Computed values

With LAK with a full core hole on r2SCAN geometries, we obtain for an O atom (neighbours Ga at 1.85 Å (which has 4 O), In at 2.10 Å (5 O), In at 2.14 Å (5 O)) in amorphous InGaZnO4 (defect-free, quenched sample 4, 1 eV broadening, energy scale calibrated to ZnO's measured peak) (remark: such values missed their lab check; a learned potential made the glass) a X-ray absorption onset E<sub>onset</sub> at the O K edge (0.25 Mb criterion) of 531.99 eV, a centroid energy of the O K-edge absorption spectrum between 528 and 548 eV of 538.17 eV and an energy of the absorption maximum in the single-peaked O K-edge spectrum of 534.7 eV.
With r2SCAN with half a core hole, we obtain for an O atom (neighbours Ga at 1.81 Å (which has 4 O), Ga at 1.87 Å (4 O), Zn at 1.95 Å (4 O)) in a-InGaZnO (In:Ga:Zn = 4:1:1) (pristine structure from quench run 2, 1 eV line broadening, absolute energy scale set by the measured peak of ZnO) (remark: such values missed their lab check; a learned potential made the glass) a X-ray absorption onset E<sub>onset</sub> at the O K edge (0.25 Mb criterion) of 533.05 eV, a centroid energy of the O K-edge absorption spectrum between 528 and 548 eV of 539.19 eV and an energy of the absorption maximum in the single-peaked O K-edge spectrum of 536.7 eV.
With r2SCAN with half a core hole, we obtain for an O atom (neighbours Zn at 1.90 Å (which has 5 O), In at 2.02 Å (5 O), In at 2.14 Å (6 O)) in a-InGaZnO (In:Ga:Zn = 5:1:3) (pristine structure from quench run 4, 1 eV line broadening, absolute energy scale set by the measured peak of ZnO) (remark: such values missed their lab check; a learned potential made the glass) a X-ray absorption onset E<sub>onset</sub> at the O K edge (0.25 Mb criterion) of 530.71 eV, a centroid energy of the O K-edge absorption spectrum between 528 and 548 eV of 538.83 eV, an oxygen K-edge absorption peak energy (1st of 5 peaks) of 532.0 eV, an E<sub>peak</sub> (O K-edge XAS, 2nd of 5 peaks) of 535.0 eV, an energy of the 3rd of 5 peaks in the O K-edge XAS spectrum of 537.1 eV and an O K-edge XAS peak position (4th of 5 peaks) of 539.8 eV.
Calculations on an O atom (neighbours Zn at 1.93 Å (which has 5 O), Zn at 1.98 Å (4 O), Zn at 2.01 Å (4 O), In at 2.25 Å (6 O)) in non-crystalline In-Zn oxide of metal composition In:Zn = 1:1 (pristine structure from quench run 3, 1 eV line broadening, absolute energy scale set by the measured peak of ZnO) with r2SCAN with a full core hole (remark: such values missed their lab check; a learned potential made the glass) yield a X-ray absorption onset E<sub>onset</sub> at the O K edge (0.25 Mb criterion) of 531.94 eV, a centroid energy of the O K-edge absorption spectrum between 528 and 548 eV of 538.52 eV, an oxygen K-edge absorption peak energy (1st of 3 peaks) of 534.1 eV, an E<sub>peak</sub> (O K-edge XAS, 2nd of 3 peaks) of 537.5 eV and an energy of the 3rd of 3 peaks in the O K-edge XAS spectrum of 547.3 eV.
Calculations on the mean spectrum of 8 random O atoms in a-InGaZnO (In:Ga:Zn = 1:3:6) (pristine structure from quench run 3, 1 eV line broadening, absolute energy scale set by the measured peak of ZnO) with r2SCAN with a full core hole (remark: such values missed their lab check; a learned potential made the glass) yield a X-ray absorption onset E<sub>onset</sub> at the O K edge (0.25 Mb criterion) of 532.30 eV, a centroid energy of the O K-edge absorption spectrum between 528 and 548 eV of 538.66 eV, an oxygen K-edge absorption peak energy (1st of 2 peaks) of 534.7 eV and an E<sub>peak</sub> (O K-edge XAS, 2nd of 2 peaks) of 537.7 eV.
With LAK with a full core hole on r2SCAN geometries, we obtain for an O atom (neighbours Zn at 1.90 Å (which has 3 O), Ga at 1.93 Å (5 O), In at 2.16 Å (4 O); 2.15 Å from the defect) at an O vacancy (charge +2; the missing O was bonded to 1 In and 3 Zn; nearest metals In at 1.6 Å, Zn at 2.5 Å, Zn at 2.5 Å, Zn at 2.7 Å and Ga at 3.0 Å) in a-InGaZnO (In:Ga:Zn = 1:1:4) (broadening = 1 eV, energy calibrated to expt. ZnO peak) (remark: such values missed their lab check; a learned potential made the glass) a X-ray absorption onset E<sub>onset</sub> at the O K edge (0.25 Mb criterion) of 531.26 eV, a centroid energy of the O K-edge absorption spectrum between 528 and 548 eV of 538.51 eV, an oxygen K-edge absorption peak energy (1st of 5 peaks) of 532.6 eV, an E<sub>peak</sub> (O K-edge XAS, 2nd of 5 peaks) of 536.2 eV, an energy of the 3rd of 5 peaks in the O K-edge XAS spectrum of 538.3 eV and an O K-edge XAS peak position (4th of 5 peaks) of 541.4 eV.
Calculations on an O atom (of a hydroxyl; neighbours Zn at 2.02 Å (which has 4 O), In at 2.21 Å (6 O), Zn at 2.26 Å (5 O); H at 0.970 Å; 0.97 Å from the defect) at interstitial H (charge +1; as a hydroxyl; nearest metals Zn at 2.5 Å, Zn at 2.7 Å, Zn at 2.8 Å, In at 2.9 Å and Ga at 3.6 Å) in a-InGaZnO (In:Ga:Zn = 4:2:3) (broadening = 1 eV, energy calibrated to expt. ZnO peak) with LAK with a full core hole on r2SCAN geometries (remark: such values missed their lab check; a learned potential made the glass) yield a X-ray absorption onset E<sub>onset</sub> at the O K edge (0.25 Mb criterion) of 533.14 eV, a centroid energy of the O K-edge absorption spectrum between 528 and 548 eV of 539.25 eV, an oxygen K-edge absorption peak energy (1st of 3 peaks) of 536.1 eV, an E<sub>peak</sub> (O K-edge XAS, 2nd of 3 peaks) of 540.7 eV and an energy of the 3rd of 3 peaks in the O K-edge XAS spectrum of 544.3 eV.
Calculations on an O atom (neighbours Ga at 1.82 Å (which has 4 O), Ga at 1.97 Å (4 O), In at 2.13 Å (6 O), Zn at 2.30 Å (5 O)) in a-InGaZnO (In:Ga:Zn = 2:2:1) (pristine structure from quench run 4, 1 eV line broadening, absolute energy scale set by the measured peak of ZnO) with r2SCAN with a full core hole (remark: such values missed their lab check; a learned potential made the glass) yield a X-ray absorption onset E<sub>onset</sub> at the O K edge (0.25 Mb criterion) of 532.63 eV, a centroid energy of the O K-edge absorption spectrum between 528 and 548 eV of 539.06 eV, an oxygen K-edge absorption peak energy (1st of 4 peaks) of 534.5 eV, an E<sub>peak</sub> (O K-edge XAS, 2nd of 4 peaks) of 539.5 eV, an energy of the 3rd of 4 peaks in the O K-edge XAS spectrum of 543.5 eV and an O K-edge XAS peak position (4th of 4 peaks) of 545.9 eV.